First-principles data

perovskite ScRhO₃ by r2SCAN => volume 10.4 Å³/atom
NbMn2Co4Bi4 (P4/mmm) by r2SCAN => volume 20.3 Å³/atom